Crystal, Space group, Case, Functional, Remark, Result
reaction Si3H8* → SiH3SiH2* + SiH3* on Si-terminated CoSi2(111) precovered with 3.4 acac per nm², -, "1.49 nm² cell, acac: acetylacetonate", optB88-vdW//rev-vdW-DF2, "the same calculation in rev-vdW-DF2 missed its lab check on clean surfaces' barriers; the layer has a lower arrangement that the search missed; the barrier may be too low, as DFT didn't follow the whole path", activation barrier relative to the adsorbed reactant 1.21 eV; apparent activation energy relative to the gas-phase reactant 0.70 eV
the aqueous cleavage of the Al-N bond of Al(OH)2(H2O)-NH2 (a cluster model of AlN) by HBr, -, "3 further explicit waters, etchant at 1 mol/L, its parts already together, a path on which the metal first binds the new group", ωB97M-V/SMD//B3LYP-D4, "this method missed its lab check; the change with temperature is unreliable; the metal has fewer neighbors than in many solids, so may react far more easily than its film; the metal may hold too few waters; ωB97M-V's barriers on metals are below measured ones", ΔG‡ at 80 °C (maximum rise in G from the reactants or any prior minimum) 54.5 kJ mol⁻¹; log10 of the reaction rate per bond in 1/s from the Eyring equation at 80 °C with the preassociated etchant complex at 1 M 4.8
6-layer WSe2 in AbA BcB CaC BcB AbA BcB stacking, -, "sites lettered from the bottom, anions in capitals", optB86b-vdW, not checked against measurements; sensitive to the choice of valence shells, perpendicular separation of neighbouring atomic planes across the gap between layers 1 and 2 from the bottom 3.198 angstrom; perpendicular separation of neighbouring atomic planes across the gap between layers 2 and 3 from the bottom 3.197 angstrom; perpendicular separation of neighbouring atomic planes across the gap between layers 3 and 4 from the bottom 3.198 angstrom; perpendicular separation of neighbouring atomic planes across the gap between layers 4 and 5 from the bottom 3.198 angstrom; perpendicular separation of neighbouring atomic planes across the gap between layers 5 and 6 from the bottom 3.199 angstrom
ordered ZnSe0.25S0.75, P-43m, "tantalum in an interstitial position, an ordered alloy", HSE06, -, "r_min(Ta–S), charge state q = +3 2.57 angstrom; r_min(Ta–S), charge state q = +2 2.64 angstrom; r_min(Ta–Zn), charge state q = +1 2.50 angstrom; r_min(Ta–S), charge state q = -1 2.45 angstrom"
amorphous InGaZnO_x (In/Ga/Zn molar ratio 10/1/1), -, "In atom (neighbours O at 2.10, 2.11, 2.23 and 2.51 Å; H at 1.79 Å; nearest metal In at 3.30 Å; 1.79 Å from the defect) at interstitial H (charge -1; as H on metal; nearest metals In at 1.8 Å, Ga at 2.3 Å, In at 2.9 Å, In at 2.9 Å and In at 3.7 Å)", r2SCAN, "such values missed their lab check, which had only other elements; a learned potential made the glass; usually not the lowest form at this charge", ¹¹⁵In quadrupolar coupling constant C_Q -345 MHz; asymmetry parameter of the nuclear quadrupole interaction 0.71
"Al adatom (single) on Al(111), top layer Al_3Zr in composition", -, -, RPBE, not checked against measurements; the added element's arrangement is assumed, "ΔE_hop, easy direction 0.193 eV"
transition state for the gas-phase ligand-exchange reaction TaBr5 + BCl3 → TaBr4Cl + BBrCl2, -, "singlet path, step 1 of 2", ωB97X-D3(BJ), -, Ta–Br distance (bond broken in the reaction) 2.55 angstrom; Mayer bond order (MBO) of the Ta–Br bond cleaved during the reaction 0.85; B–Cl distance (bond broken in the reaction) 1.84 angstrom; Mayer bond order (MBO) of the B–Cl bond cleaved during the reaction 0.99; r(Ta–Cl) for the bond made in the reaction 2.70 angstrom; Mayer bond order of the Ta–Cl bond formed in the reaction 0.40
InGaZnO4, P2/m, "Sn on In's site next to W on In's site, with its cations ordered, on the In site with 6 O neighbours at a mean 2.19 Å and the In site with 6 O neighbours at a mean 2.19 Å, net spin 1 μB at charge +3 and 2 μB at charge +2, in a metastable form at charge +3", HSE06, the pair isn't bound at some charges, (+3/+2) thermodynamic transition level above the valence band edge 2.22 eV; (+3/+2) thermodynamic transition level below the conduction band edge 0.80 eV
loss of one H⁺ and 3 H2O from [Hg(C3H4N2)(H2O)5]²⁺ to give [Hg(C3H4N2)(OH)(H2O)]⁺ in aqueous solution, -, "ligand, in any protonation state: pyrazole", r2SCAN-D4/SMD//B3LYP-D4 with no outer waters and a literature proton hydration energy, the same calculation in ωB97M-V/SMD missed its lab check; the method's mean absolute error on like measurements is 4.0 log units, acid ionization constant (pK_a) at 25 °C -4.2
amorphous InGaZnO_x (In/Ga/Zn molar ratio 1/3/6), -, hydroxyl's O at interstitial H (charge +1), r2SCAN with half a core hole, such values missed their lab check; a learned potential made the glass; some sites aren't minima in HSE06; some sites include a lasting rearrangement of the glass, "mean shift of the O K-edge absorption onset relative to the same atom in the defect-free structure (31 sites) 2.04 eV; chemical shift of the O K absorption edge onset relative to the same atom with no defect (bottom of the range over 31 sites) 1.04 eV; change in onset energy of an atom's O K-edge absorption on introducing the defect, highest of 31 sites 2.58 eV; site-to-site variation in the shift of the oxygen K-edge onset (1σ, 31 sites) 0.40 eV; O K-edge XAS onset shift vs. the same atom without the defect (mean of the 7 sites with 1 Ga and 1 Zn nearest neighbors) 1.98 eV; O K-edge XAS onset shift vs. the same atom without the defect (mean of the 3 sites with 1 Ga and 2 Zn nearest neighbors) 2.13 eV"
CHOH adsorbate on Ru(0001) precovered with acetylacetonate (acac) at an areal density of 2.5 nm⁻², -, "1.59 nm² cell, acac: acetylacetonate", rev-vdW-DF2, -, "d_min(C–Ru), adsorbate C to surface Ru 2.07 angstrom; d_min(O–Ru), adsorbate O to surface Ru 2.25 angstrom; intra-adsorbate C–H bond length 1.11 angstrom; intra-adsorbate C–O bond length 1.48 angstrom; intra-adsorbate O–H bond length 1.00 angstrom"
gas-phase formation of ScH2Cl and AlH2Cl from ScHCl2 and AlH3 via ligand exchange, -, -, collision-limit rate theory on CCSD(T)//ωB97X-D3(BJ), "not checked against measurements; no saddle was found, and the real rate may be far lower; the pair may be trapped as a complex", decadic logarithm of an upper limit on the reaction rate constant in cm³ per molecule per second at 100 °C in the high-pressure limit -18.3; decadic logarithm of an upper limit on the reaction rate constant in cm³ per molecule per second at 200 °C in the high-pressure limit -16.2; decadic logarithm of an upper limit on the reaction rate constant in cm³ per molecule per second at 300 °C in the high-pressure limit -14.8; decadic logarithm of an upper limit on the reaction rate constant in cm³ per molecule per second at 400 °C in the high-pressure limit -13.8